At the r2SCAN ΔSCF on r2SCAN+rVV10 geometries level, a Mo atom (in ClMoO2; bonded to 2 O and Cl, and to Si of the surface) of reacted MoO2Cl2 (split into ClMoO2 (on Si) and Cl (on Si)) on bare Si(111), with adatoms and rest atoms (2×2) (coverage 0.65 per nm²) (remark: its lab check passed, but had no case like this; the real surface's full reconstruction is left out; its calibration, in a metal, may not carry over; other products may be lower; less sure, as electrons probably drifted into a level that the hole pulls down; about the mean of a spin-split line; less sure for a transition metal in a compound) shows a Mo 3d5/2 binding energy (referenced to the vacuum level of the adsorbate-free surface, calibrated to one measured line) of 233.86 eV.

According to rev-vdW-DF2, the band of the bend of OH bonded to two Hf (the highest in wavenumber of 3 such; one mode per cell) at the reacting site after the step O-H* + O-MoO2Cl* → (O)2MoO2* + HCl (earlier: MoO2Cl2 binds at O-H and loses Cl as HCl) on HfO2(001) (monoclinic, hydroxylated, 7.6 bridging OH/nm²) (cell area 1.1 nm²) (remark: not checked against measurements; the product may have lower forms) has a per-cell infrared absorption intensity for light polarized normal to the surface of 0.1 km/mol.

At the CCSD(T)//ωB97X-D3(BJ) level, the gas-phase DEA reaction TaCl3Br2 + e⁻ → TaCl2Br2⁻ + Cl (remark: not checked against measurements) shows a thermodynamic energy threshold E_thr at 0 K of 1.58 eV.

At the GGA-PBEsol level, polar orthorhombic (Pca21) ZrO2 ((101) film at -1% biaxial strain, uniform polarization reversal with the polar and spacer layers swapping roles) (remark: the same calculation in r2SCAN+rVV10 missed its lab check; another path to the same state is lower; real films switch at far lower fields) shows a theoretical intrinsic coercivity from the steepest slope of the polarization-reversal path, forward of 10.6 MV/cm and a backward intrinsic coercive field (maximum-slope estimate from the switching path) of 10.7 MV/cm.

At the harmonic transition-state theory on optB88-vdW//rev-vdW-DF2 level, the dissociation of adsorbed CH3CH2OH into adsorbed CH2CH2OH and H on O-precovered Mo(110) (10.7 O atoms per nm²) (surface cell area 1.12 nm²) (remark: the same calculation in rev-vdW-DF2 missed its lab check on clean surfaces' barriers; the layer has a lower arrangement that the search missed; the layer rearranges into a higher form than its reference, and a lower one may exist) shows a decadic logarithm of the forward rate coefficient in s⁻¹ at 200 °C of 1.3, a decadic logarithm of the forward rate coefficient in s⁻¹ at 300 °C of 3.1 and a decadic logarithm of the forward rate coefficient in s⁻¹ at 400 °C of 4.4.

At the PBEsol on HSE06 geometries level, Mn incorporated on the Al sublattice (Mn_Al) in AlN (aluminium nitride) (charge +1, spin 3/2, about Cs symmetry, nucleus: Al with 4 N at 1.87 to 1.95 Å, 3.08 Å from the atom with the most spin) shows a ²⁷Al quadrupolar coupling constant of 7.26 MHz and an atomic spin population (Voronoi partitioning) of 0.006 electrons.

At the PBE0-D3(BJ)/SMD//B3LYP-D4 level, the reaction in water in which HO2⁻ retains its O–O bond while cleaving the Si–O bond of a Si(OSiH3)2(OH)-OH cluster used to model SiO2 (microsolvated by 3 extra waters, 1 mol/L etchant, associative route) (remark: this method missed its lab check; the change with temperature is unreliable) shows a decadic logarithm of the Eyring–Polanyi rate per bond in s⁻¹ at 80 °C with etchant at 1 mol dm⁻³ of 1.7.

According to RPBE//rev-vdW-DF2, the reaction Ni(CH2CHCH2)(Cp)* → Ni(CH2CHCH2)* + (Cp)* on Si-terminated NiSi2(111) precovered with 5.2 CH3 per nm² (surface cell area 1.15 nm²) (remark: DFT didn't follow the whole path; the reactant is unbound in this method, so this means little) has an energy barrier for the surface reaction from the adsorbed initial state of 0.50 eV.